First-principles data

Y2SiS in I41/amd by r²SCAN → compression modulus 79 GPa
ScZrPtCu in F-43m, no. 216 by r²SCAN → compression modulus 137 GPa
LaPdAgAl2 in P4/nmm by r²SCAN → compression modulus 89 GPa
LaPtAlGe in Cmcm by r²SCAN → compression modulus 104 GPa
Ta<sub>5</sub>Mo<sub>4</sub> in P-3m1, no. 164 by r²SCAN → compression modulus 233 GPa
MnF<sub>3</sub> (manganese trifluoride) in P-1, no. 2 by r2SCAN+U → compression modulus 26 GPa
LaNi2B2 in C2/c by r²SCAN → compression modulus 153 GPa
Cu<sub>2</sub>AuAl in I-4m2, no. 119 by r²SCAN → compression modulus 155 GPa
Sc<sub>8</sub>Ni<sub>2</sub>Ir in C2/m, no. 12 by r²SCAN → compression modulus 87 GPa
SrPt<sub>2</sub>Zn<sub>3</sub> in P6/mmm, no. 191 by r²SCAN → compression modulus 104 GPa
Y<sub>2</sub>MgIr<sub>3</sub>Si<sub>4</sub> in P-4m2, no. 115 by r²SCAN → compression modulus 155 GPa
Sc5As2Se2 in Cmce by r²SCAN → compression modulus 80 GPa
Pu(SO<sub>4</sub>)(TeO<sub>3</sub>) in P2<sub>1</sub>/c, no. 14 by r2SCAN+rVV10 → compression modulus 60 GPa
CaCu<sub>5</sub>Ge<sub>2</sub> in Immm, no. 71 by r²SCAN → compression modulus 100 GPa
ZrNbSn in I4/mmm, no. 139 by r²SCAN → compression modulus 131 GPa
La11V12O36 in P1 by r2SCAN+U → compression modulus 176 GPa